According to r²SCAN, ScAl₇ in Fm3̄m, no. 225 has an average Sc Bader charge of 1.26 e and an average Al Bader charge of -0.18 e.

According to r²SCAN, RhPdSn2 in Pmc21 has an average Rh Bader charge of -0.69 e, an average Pd Bader charge of -0.60 e and an average Sn Bader charge of 0.64 e.

At the r²SCAN+rVV10 level, C₆H₁₄O in C2/m, no. 12 shows an average C Bader charge of 0.16 e, an average H Bader charge of 0.01 e and an average O Bader charge of -1.12 e.

At the r²SCAN level, ErCuS₂ in Pnma, no. 62 shows an average Er Bader charge of 1.96 e, an average Cu Bader charge of 0.49 e and an average S Bader charge of -1.22 e.

According to r²SCAN, Ca₃B₂S₆ in C2/c, no. 15 has an average Ca Bader charge of 1.55 e, an average B Bader charge of 1.75 e and an average S Bader charge of -1.36 e.

At the r²SCAN+rVV10 level, NaBaP in P6̄2m, no. 189 shows an average Na Bader charge of 0.78 e, an average Ba Bader charge of 1.24 e and an average P Bader charge of -2.02 e.

At the r²SCAN level, Ba2CdAmO6 in Fm-3m shows an average Ba Bader charge of 1.61 e, an average Cd Bader charge of 1.36 e, an average Am Bader charge of 2.47 e and an average O Bader charge of -1.18 e.

According to r²SCAN, Ta₄CoGe in P4/mcc, no. 124 has an average Ta Bader charge of 0.67 e, an average Co Bader charge of -1.45 e and an average Ge Bader charge of -1.25 e.

According to r²SCAN, Ca3Pd4Si2 in C2/m has an average Ca Bader charge of 1.41 e, an average Pd Bader charge of -1.15 e and an average Si Bader charge of 0.18 e.

At the r²SCAN+rVV10 level, K₂ScUSe₄ in P2/m, no. 10 shows an average K Bader charge of 0.79 e, an average Sc Bader charge of 1.81 e, an average U Bader charge of 1.84 e and an average Se Bader charge of -1.31 e.

At the r²SCAN+U level, KCuP3O9 in P1 shows an average K Bader charge of 0.91 e, an average Cu Bader charge of 1.41 e, an average P Bader charge of 3.86 e and an average O Bader charge of -1.55 e.

At the r²SCAN level, CaGd₂B₁₀O₁₉ in C2, no. 5 shows an average Ca Bader charge of 1.65 e, an average Gd Bader charge of 2.29 e, an average B Bader charge of 2.43 e and an average O Bader charge of -1.61 e.

At the r²SCAN+rVV10 level, CrZrTe₄ in P2/m, no. 10 shows an average Cr Bader charge of 0.98 e, an average Zr Bader charge of 1.73 e and an average Te Bader charge of -0.68 e.

According to r²SCAN, BaTc(PO₄)₂ in C2/m, no. 12 has an average Ba Bader charge of 1.72 e, an average Tc Bader charge of 2.29 e, an average P Bader charge of 3.88 e and an average O Bader charge of -1.47 e.

At the r²SCAN level, Zr₆SnBi₂ in P6̄2m, no. 189 shows an average Zr Bader charge of 0.92 e, an average Sn Bader charge of -2.03 e and an average Bi Bader charge of -1.75 e.

According to r²SCAN, SrLu₂O₄ in Pnma, no. 62 has an average Sr Bader charge of 1.57 e, an average Lu Bader charge of 2.15 e and an average O Bader charge of -1.47 e.

At the r²SCAN+rVV10 level, Ba₂AlBiSb in Pmmn, no. 59 shows an average Ba Bader charge of 1.28 e, an average Al Bader charge of 0.73 e, an average Bi Bader charge of -1.47 e and an average Sb Bader charge of -1.83 e.

According to r²SCAN, Hf₄CuSi₄ in C2/m, no. 12 has an average Hf Bader charge of 1.39 e, an average Cu Bader charge of -0.57 e and an average Si Bader charge of -1.25 e.

According to r²SCAN, Sc₂TiNi₄Si₄ in Immm, no. 71 has an average Sc Bader charge of 1.56 e, an average Ti Bader charge of 1.39 e, an average Ni Bader charge of -0.61 e and an average Si Bader charge of -0.52 e.

According to r²SCAN+rVV10, CsTlGeBr₂Cl₂ in I4mm, no. 107 has an average Cs Bader charge of 0.85 e, an average Tl Bader charge of 0.75 e, an average Ge Bader charge of 1.11 e, an average Br Bader charge of -0.68 e and an average Cl Bader charge of -0.68 e.

At the r²SCAN+U level, EuVSi2O7 in C2 shows an average Eu Bader charge of 2.04 e, an average V Bader charge of 2.12 e, an average Si Bader charge of 3.32 e and an average O Bader charge of -1.54 e.

According to r²SCAN, Mg₃PdPt in Cmcm, no. 63 has an average Mg Bader charge of 1.54 e, an average Pd Bader charge of -1.90 e and an average Pt Bader charge of -2.70 e.

According to r²SCAN, SrHfN₂ in P4/nmm, no. 129 has an average Sr Bader charge of 1.48 e, an average Hf Bader charge of 2.27 e and an average N Bader charge of -1.88 e.

At the r²SCAN level, Ca2MgIr3Ga4 in P-4m2 shows an average Ca Bader charge of 1.43 e, an average Mg Bader charge of 1.54 e, an average Ir Bader charge of -1.61 e and an average Ga Bader charge of 0.11 e.